Relaxed structures from a DFT study of interstitial O at the perfect basal screw dislocation in GaN (P63mc)

They can include metastable forms and reference structures, such as a clean host or a free molecule. Learned potentials proposed many of the starting structures, and made any amorphous part.

The defect in the dipole's cell (Ga288N288O, charge +2), relaxed in r2SCAN:
577
Lattice="16.6421 -15.5336 1.5917 16.5744 15.5336 -1.592 0 0 12.7345" pbc="T T T"
N 23.266 7.427 -0.647
Ga 10.362 8.082 -0.637
Ga 23.27 5.478 -0.517
N 12.202 7.455 -0.478
Ga 21.427 8.09 -0.485
N 21.436 10.039 -0.481
Ga 12.221 10.646 -0.508
Ga 12.215 5.499 -0.413
N 17.735 7.452 -0.39
Ga 15.896 8.085 -0.393
N 15.901 10.036 -0.408
Ga 17.741 10.675 -0.396
N 15.901 4.86 -0.297
N 21.438 4.858 -0.345
Ga 17.733 5.503 -0.296
N 17.738 12.625 -0.33
Ga 15.904 13.255 -0.318
N 12.197 2.262 -0.172
N 23.311 2.262 -0.185
N 17.715 2.266 -0.099
Ga 15.882 2.91 -0.123
Ga 21.43 2.913 -0.143
O 26.295 2.146 0.031
Ga 17.746 0.319 0.139
Ga 29.845 2.906 0.088
N 15.92 -0.323 0.154
N 21.465 -0.319 0.236
Ga 12.232 0.317 0.192
N 3.866 2.272 0.197
N 17.761 -2.907 0.334
Ga 15.919 -2.272 0.309
Ga 23.275 0.34 0.303
N 12.239 -2.923 0.398
Ga 21.446 -2.276 0.424
N 10.422 -0.326 0.386
Ga 10.408 -2.269 0.541
Ga 23.298 -4.867 0.64
N 23.292 -2.9 0.606
Ga 7.609 2.903 0.555
N 7.612 4.855 0.605
Ga 26.033 5.478 0.634
N 10.4 -5.508 0.665
N 27.008 -5.486 0.919
N 9.427 7.451 0.942
Ga 24.194 8.087 0.914
Ga 6.698 -4.847 0.956
N 6.69 -2.896 0.973
Ga 27.043 -2.355 0.953
N 27.07 -0.379 1.032
Ga 9.44 5.491 0.962
N 24.212 4.837 1.097
N 20.495 7.456 1.12
Ga 13.133 8.081 1.122
N 13.136 10.035 1.097
Ga 20.503 10.681 1.123
N 28.869 -2.933 1.161
Ga 4.855 -2.271 1.176
N 9.389 2.249 1.247
N 13.142 4.861 1.204
Ga 20.482 5.512 1.233
N 14.972 7.451 1.199
Ga 18.654 8.093 1.194
N 18.663 10.042 1.19
Ga 14.979 10.667 1.183
Ga 6.646 0.349 1.313
Ga 28.895 0.273 1.319
N 18.654 4.864 1.305
Ga 14.976 5.499 1.278
N 14.973 12.62 1.257
Ga 18.662 13.264 1.269
N 4.838 -0.321 1.383
N 32.538 -0.327 1.425
Ga 13.127 2.911 1.409
Ga 1.157 0.322 1.461
N 14.96 2.267 1.481
N 20.451 2.264 1.455
Ga 18.621 2.915 1.47
Ga 24.026 2.926 1.467
Ga 27.21 2.927 1.562
N 15.063 -13.282 1.673
Ga 18.691 -12.616 1.733
Ga 14.989 0.318 1.726
N 28.922 2.217 1.663
N 13.167 -0.327 1.798
N 18.681 -0.323 1.754
Ga 20.503 0.324 1.781
Ga 4.799 2.924 1.829
N 18.699 -10.666 1.897
Ga 15.038 -10.03 1.897
N 15 -2.914 1.915
Ga 18.679 -2.274 1.919
N 13.201 -10.692 1.955
Ga 20.536 -10.025 1.989
N 15.008 -8.086 1.984
Ga 18.692 -7.443 2.002
N 18.692 -5.492 2
Ga 15.004 -4.86 1.995
N 20.525 -2.907 2.016
Ga 13.162 -2.274 1.962
N 24.239 -0.317 2.045
Ga 9.441 0.32 1.967
N 6.591 2.241 2.018
N 20.531 -8.075 2.089
Ga 13.172 -7.446 2.052
N 13.166 -5.505 2.078
Ga 20.529 -4.862 2.071
N 27.023 4.787 2.141
N 9.456 -8.117 2.24
N 9.46 -2.912 2.174
Ga 24.189 -2.312 2.217
Ga 6.662 5.488 2.186
Ga 24.232 -7.449 2.294
N 24.237 -5.479 2.262
Ga 9.469 -4.857 2.268
N 7.633 -5.5 2.526
Ga 26.074 -4.857 2.497
N 23.251 7.459 2.534
Ga 10.361 8.085 2.546
N 26.065 -2.856 2.553
Ga 7.639 -2.256 2.553
Ga 26.058 -0.099 2.593
N 10.385 4.854 2.594
N 25.731 2.397 2.665
Ga 23.22 5.532 2.669
N 12.2 7.455 2.705
Ga 21.411 8.105 2.698
N 21.431 10.049 2.702
Ga 12.208 10.664 2.679
N 3.923 -2.904 2.767
Ga 29.784 -2.288 2.787
N 7.683 -0.313 2.758
Ga 10.375 2.908 2.835
N 21.395 4.874 2.837
Ga 12.215 5.5 2.77
N 17.734 7.455 2.794
Ga 15.894 8.088 2.791
N 15.899 10.039 2.775
Ga 17.739 10.678 2.787
N 29.768 -0.331 2.931
N 15.897 4.861 2.886
Ga 17.728 5.506 2.889
N 17.735 12.628 2.852
Ga 15.901 13.26 2.864
N 2.079 -0.32 3.029
Ga 3.906 0.337 3.021
Ga 31.612 0.313 3.027
N 23.033 2.243 3.029
N 12.199 2.262 3.01
N 17.71 2.269 3.087
Ga 15.875 2.911 3.06
Ga 21.259 2.931 3.057
N 17.767 -13.266 3.303
Ga 15.946 -12.625 3.302
N 15.917 -0.323 3.336
Ga 17.742 0.32 3.32
Ga 29.757 2.921 3.33
N 21.423 -0.334 3.429
Ga 12.233 0.316 3.374
N 3.865 2.272 3.38
N 15.942 -10.677 3.479
Ga 17.781 -10.029 3.495
N 17.759 -2.909 3.517
Ga 15.918 -2.272 3.492
Ga 23.221 0.334 3.539
N 21.463 -10.657 3.582
Ga 12.281 -10.028 3.573
N 17.768 -8.08 3.586
Ga 15.931 -7.443 3.577
N 15.927 -5.497 3.587
Ga 17.765 -4.859 3.583
N 12.239 -2.924 3.58
Ga 21.43 -2.282 3.618
N 10.423 -0.326 3.568
N 12.235 -8.094 3.651
Ga 21.459 -7.448 3.696
N 21.461 -5.491 3.68
Ga 12.238 -4.867 3.675
Ga 10.408 -2.268 3.723
Ga 7.611 2.903 3.738
Ga 10.394 -7.459 3.816
N 10.399 -5.514 3.846
Ga 23.295 -4.862 3.839
N 23.282 -2.895 3.815
N 7.612 4.855 3.787
Ga 26.022 5.469 3.829
N 23.299 -8.086 3.864
N 25.666 2.519 3.899
N 27.004 -5.483 4.1
Ga 6.697 -4.848 4.138
Ga 9.441 5.49 4.145
N 9.427 7.448 4.123
Ga 24.192 8.092 4.1
N 6.691 -2.897 4.155
Ga 27.021 -2.283 4.218
N 26.975 -0.255 4.276
N 24.163 4.885 4.26
N 20.491 7.466 4.309
Ga 13.132 8.084 4.303
N 13.135 10.039 4.274
Ga 20.5 10.686 4.308
N 28.843 -2.906 4.354
Ga 4.856 -2.271 4.358
N 9.391 2.249 4.429
N 13.142 4.86 4.387
Ga 20.47 5.526 4.43
N 14.971 7.453 4.382
Ga 18.649 8.098 4.38
N 18.662 10.045 4.373
Ga 14.976 10.671 4.365
N 14.972 12.625 4.438
Ga 6.647 0.349 4.495
Ga 28.832 0.325 4.522
N 18.645 4.868 4.494
Ga 14.974 5.501 4.463
Ga 18.662 13.266 4.45
N 4.84 -0.321 4.564
N 32.534 -0.322 4.6
Ga 1.153 0.323 4.641
Ga 13.127 2.911 4.593
Ga 23.855 2.987 4.568
N 14.959 2.267 4.668
N 20.403 2.269 4.688
Ga 18.586 2.92 4.679
N 14.998 -13.271 4.873
Ga 18.689 -12.615 4.917
N 18.66 -0.326 4.943
Ga 14.988 0.318 4.911
N 28.774 2.272 4.896
N 13.166 -0.327 4.981
Ga 20.475 0.325 4.974
Ga 4.8 2.924 5.01
N 13.181 -10.678 5.147
N 18.699 -10.665 5.081
Ga 15.027 -10.03 5.084
N 15 -2.913 5.098
Ga 13.162 -2.275 5.146
Ga 18.67 -2.276 5.106
Ga 20.536 -10.024 5.173
N 15.004 -8.085 5.167
Ga 13.169 -7.442 5.236
Ga 18.69 -7.444 5.186
N 18.688 -5.494 5.184
Ga 15.003 -4.86 5.178
N 20.513 -2.911 5.207
N 24.252 -0.282 5.23
Ga 9.442 0.32 5.15
N 6.593 2.241 5.2
N 20.53 -8.074 5.273
N 13.165 -5.502 5.259
Ga 20.525 -4.865 5.258
Ga 27.032 2.987 5.296
N 9.453 -8.122 5.418
N 24.236 -5.49 5.446
Ga 9.468 -4.856 5.45
N 9.46 -2.911 5.356
Ga 24.225 -2.254 5.413
N 26.994 4.893 5.39
Ga 6.663 5.486 5.369
Ga 24.231 -7.453 5.478
N 7.632 -5.497 5.71
Ga 26.07 -4.859 5.682
Ga 7.639 -2.256 5.735
N 23.254 7.469 5.726
Ga 10.363 8.079 5.728
N 26.058 -2.889 5.751
N 10.386 4.852 5.777
N 3.923 -2.9 5.949
N 7.684 -0.313 5.94
Ga 23.23 5.544 5.875
N 12.203 7.452 5.887
Ga 21.412 8.11 5.885
N 21.43 10.053 5.886
Ga 12.21 10.663 5.86
Ga 29.784 -2.273 5.972
Ga 26.011 0.338 5.95
Ga 10.376 2.907 6.019
N 21.406 4.878 6.021
Ga 12.216 5.498 5.954
N 17.733 7.457 5.981
Ga 15.893 8.088 5.974
N 15.9 10.039 5.955
Ga 17.74 10.678 5.972
N 17.739 12.628 6.034
Ga 15.905 13.259 6.044
N 29.767 -0.316 6.096
N 15.895 4.861 6.072
Ga 17.725 5.509 6.079
N 2.081 -0.318 6.206
Ga 3.908 0.337 6.201
Ga 31.611 0.314 6.203
N 12.2 2.261 6.195
N 23.09 2.251 6.18
N 17.696 2.269 6.292
Ga 15.867 2.912 6.253
Ga 21.295 2.935 6.256
N 17.76 -13.264 6.482
Ga 15.938 -12.621 6.478
N 15.91 -0.324 6.523
Ga 17.733 0.32 6.511
Ga 29.768 2.917 6.513
N 21.416 -0.33 6.611
Ga 12.233 0.316 6.558
N 3.867 2.272 6.56
N 15.938 -10.674 6.661
Ga 17.778 -10.027 6.678
N 17.755 -2.91 6.704
Ga 15.915 -2.272 6.677
Ga 23.215 0.328 6.712
N 25.958 2.257 6.743
N 21.464 -10.658 6.765
Ga 12.269 -10.011 6.768
N 12.236 -8.078 6.835
N 17.766 -8.079 6.77
Ga 15.928 -7.443 6.76
N 15.924 -5.497 6.771
Ga 17.762 -4.86 6.768
N 12.239 -2.923 6.764
Ga 21.436 -2.283 6.799
N 10.423 -0.326 6.752
Ga 21.461 -7.447 6.879
N 21.462 -5.491 6.863
Ga 12.238 -4.867 6.859
Ga 10.408 -2.268 6.907
Ga 7.611 2.901 6.921
N 23.298 -8.09 7.047
Ga 10.392 -7.454 6.999
N 10.397 -5.509 7.027
Ga 23.297 -4.855 7.016
N 23.287 -2.89 6.989
N 7.612 4.853 6.971
Ga 26.03 5.52 7.039
N 27.009 -5.495 7.28
Ga 6.697 -4.843 7.322
N 6.691 -2.894 7.338
Ga 9.441 5.487 7.328
N 9.427 7.444 7.306
Ga 24.193 8.107 7.293
Ga 27.021 -2.276 7.381
N 24.213 4.861 7.427
N 28.851 -2.917 7.532
Ga 4.855 -2.27 7.542
N 27.032 -0.324 7.484
N 20.495 7.464 7.494
Ga 13.134 8.08 7.486
N 13.14 10.032 7.455
Ga 14.981 10.666 7.548
Ga 20.503 10.684 7.494
N 9.391 2.248 7.613
Ga 24.189 2.917 7.578
N 13.143 4.858 7.572
Ga 14.976 5.499 7.65
Ga 20.482 5.522 7.618
N 14.973 7.451 7.567
Ga 18.653 8.096 7.566
N 18.664 10.044 7.556
N 14.984 12.617 7.62
Ga 18.665 13.265 7.634
N 4.839 -0.32 7.747
Ga 6.647 0.349 7.679
Ga 28.854 0.312 7.713
N 18.655 4.867 7.678
N 32.543 -0.324 7.773
Ga 1.161 0.323 7.819
Ga 13.126 2.91 7.78
N 14.958 2.267 7.861
N 20.43 2.267 7.872
Ga 18.608 2.918 7.866
N 15.004 -13.271 8.048
Ga 18.692 -12.614 8.093
N 18.665 -0.325 8.128
Ga 14.986 0.318 8.098
N 28.819 2.259 8.081
N 13.165 -0.327 8.167
Ga 20.481 0.324 8.161
Ga 4.801 2.924 8.192
N 13.182 -10.677 8.328
N 18.7 -10.664 8.261
Ga 15.024 -10.028 8.267
N 14.999 -2.912 8.284
Ga 13.161 -2.274 8.33
Ga 18.674 -2.276 8.289
Ga 9.442 0.319 8.334
Ga 27.002 2.917 8.286
Ga 20.537 -10.024 8.354
N 15.003 -8.083 8.351
Ga 13.168 -7.44 8.424
Ga 18.691 -7.442 8.368
N 13.164 -5.499 8.445
N 18.689 -5.492 8.367
Ga 15.003 -4.859 8.363
Ga 20.527 -4.863 8.44
N 20.517 -2.909 8.391
N 24.278 -0.307 8.391
N 6.593 2.241 8.384
N 20.53 -8.074 8.456
N 9.461 -2.909 8.54
N 9.453 -8.08 8.615
N 24.236 -5.494 8.625
Ga 9.469 -4.854 8.635
Ga 24.237 -2.267 8.586
N 27.004 4.85 8.557
Ga 6.663 5.485 8.552
Ga 24.231 -7.455 8.659
N 7.63 -5.485 8.896
Ga 26.074 -4.87 8.858
N 26.065 -2.911 8.924
Ga 7.638 -2.256 8.92
N 23.264 7.443 8.905
Ga 10.364 8.073 8.91
N 10.385 4.852 8.962
Ga 23.262 5.499 9.034
Ga 12.216 10.652 9.04
N 3.925 -2.901 9.134
Ga 29.795 -2.287 9.145
N 7.683 -0.313 9.125
Ga 26.058 0.314 9.083
Ga 12.215 5.496 9.137
N 12.204 7.449 9.071
Ga 21.425 8.097 9.07
N 15.904 10.035 9.14
N 21.434 10.044 9.071
Ga 10.373 2.907 9.204
N 21.43 4.87 9.201
N 17.737 7.453 9.165
Ga 15.897 8.085 9.158
Ga 17.743 10.675 9.156
N 17.744 12.625 9.219
Ga 15.91 13.254 9.227
N 29.807 -0.335 9.274
N 23.202 2.249 9.279
N 15.902 4.86 9.257
Ga 17.734 5.505 9.264
N 2.083 -0.319 9.389
Ga 3.909 0.337 9.385
Ga 31.637 0.311 9.382
N 12.197 2.261 9.38
Ga 15.881 2.91 9.439
Ga 21.392 2.924 9.401
N 17.716 2.269 9.478
N 17.773 -13.265 9.659
Ga 15.955 -12.619 9.65
N 15.917 -0.323 9.708
Ga 12.231 0.316 9.743
Ga 17.741 0.321 9.697
N 3.87 2.272 9.743
Ga 29.813 2.914 9.655
N 15.944 -10.673 9.84
N 21.445 -0.326 9.788
N 26 2.236 9.843
N 21.464 -10.658 9.947
Ga 17.781 -10.026 9.859
Ga 15.931 -7.442 9.943
N 12.239 -2.92 9.949
N 17.758 -2.908 9.888
Ga 15.917 -2.272 9.861
N 10.422 -0.326 9.937
Ga 23.25 0.34 9.853
Ga 12.262 -10.025 9.952
N 12.237 -8.084 10.02
N 17.768 -8.078 9.953
N 15.926 -5.495 9.955
N 21.464 -5.491 10.046
Ga 12.24 -4.863 10.045
Ga 17.764 -4.858 9.952
Ga 21.448 -2.28 9.977
Ga 21.461 -7.447 10.062
Ga 10.407 -2.269 10.092
Ga 7.609 2.903 10.106
N 23.299 -8.092 10.23
Ga 10.4 -7.442 10.19
N 10.4 -5.5 10.215
Ga 23.3 -4.858 10.195
N 23.294 -2.894 10.169
N 7.611 4.855 10.156
Ga 26.053 5.498 10.199
N 27.013 -5.503 10.462
Ga 6.697 -4.843 10.51
N 6.69 -2.893 10.524
Ga 27.036 -2.304 10.533
Ga 9.441 5.489 10.513
N 9.429 7.447 10.492
Ga 24.198 8.087 10.472
N 27.079 -0.353 10.627
N 24.235 4.847 10.615
N 13.142 10.028 10.64
N 28.864 -2.93 10.712
Ga 4.855 -2.27 10.728
Ga 24.249 2.906 10.728
N 14.974 7.449 10.75
N 20.501 7.453 10.676
Ga 13.135 8.076 10.669
Ga 18.659 8.091 10.748
N 18.665 10.04 10.742
Ga 14.984 10.662 10.731
Ga 20.505 10.679 10.677
N 9.389 2.249 10.798
N 13.142 4.859 10.756
Ga 14.976 5.498 10.831
Ga 20.5 5.508 10.794
N 14.988 12.613 10.805
Ga 18.664 13.263 10.821
N 4.837 -0.32 10.933
Ga 6.645 0.349 10.864
Ga 28.898 0.292 10.874
N 18.67 4.862 10.861
N 32.552 -0.329 10.961
Ga 1.167 0.322 11.005
N 14.957 2.266 11.038
N 20.5 2.267 11.038
Ga 13.126 2.91 10.962
Ga 18.653 2.913 11.041
N 15.045 -13.274 11.222
N 28.914 2.237 11.224
Ga 18.697 -12.614 11.276
N 18.685 -0.321 11.309
Ga 14.988 0.318 11.281
Ga 20.507 0.325 11.337
Ga 27.135 2.916 11.258
N 18.701 -10.665 11.444
Ga 15.031 -10.027 11.448
N 13.166 -0.326 11.351
Ga 4.798 2.924 11.379
N 13.195 -10.68 11.507
Ga 20.538 -10.024 11.538
N 15.008 -8.083 11.535
Ga 15.004 -4.86 11.547
N 15 -2.913 11.468
Ga 13.162 -2.273 11.515
Ga 18.68 -2.273 11.47
Ga 9.441 0.32 11.518
N 20.531 -8.074 11.639
Ga 13.171 -7.445 11.605
Ga 18.692 -7.442 11.552
N 13.166 -5.503 11.63
N 18.692 -5.491 11.551
Ga 20.53 -4.861 11.622
N 20.524 -2.905 11.57
N 24.306 -0.304 11.573
N 6.591 2.242 11.569
N 9.459 -2.91 11.726
N 27.019 4.809 11.727
Ga 6.662 5.487 11.737
N 9.462 -8.097 11.797
Ga 24.231 -7.459 11.841
N 24.236 -5.498 11.807
Ga 9.468 -4.856 11.821
Ga 24.242 -2.273 11.759
Ga 26.073 -4.882 12.033
N 7.632 -5.498 12.079
N 26.069 -2.921 12.088
Ga 7.638 -2.255 12.105
N 10.385 4.854 12.146
Ga 26.109 0.244 12.176
N 3.925 -2.905 12.319
Ga 29.801 -2.298 12.324
N 7.682 -0.312 12.31
Ga 10.373 2.908 12.387
N 29.811 -0.345 12.462
N 2.08 -0.321 12.58
Ga 3.907 0.337 12.572
Ga 31.643 0.305 12.568
N 17.784 -13.267 12.845
Ga 15.969 -12.622 12.832
N 15.948 -10.675 13.024
Ga 17.785 -10.027 13.043
N 21.463 -10.658 13.133
Ga 12.275 -10.03 13.131
N 17.77 -8.079 13.136
Ga 15.933 -7.442 13.126
N 15.928 -5.496 13.139
Ga 17.766 -4.858 13.134
N 12.239 -8.092 13.204
Ga 21.46 -7.449 13.246
N 21.463 -5.493 13.229
Ga 12.24 -4.866 13.227
N 23.3 -8.087 13.416
Ga 10.4 -7.452 13.371
